First-principles data

Crystal	Case	Functional	Remark	Bader charge on the reacting Mo atom in the transition state [e]	Bader charge on the reacting O atom in the transition state [e]	Bader charge on the reacting S atom in the transition state [e]	Bader charge on the reacting F atom in the transition state [e]
MoO₃(010) (α phase, bare surface)	ligand transfer O* + SOF2 → O-SOF* + F*, which hands F to a top Mo atom (originally bonded to 6 O), 1.29 nm² surface cell	r2SCAN+rVV10	the slab may be too thin	2.86	-0.83	2.41	-0.65